With LDA, we obtain for Ir5Co7 (P3m1) (remark: not the ground state; doubtful: it includes the strain energy of another functional's geometry) a formation enthalpy of 0.09 eV atom⁻¹.
With PBEsol, we obtain for monoclinic NiCo2Se4 a formation enthalpy of -0.35 eV atom⁻¹.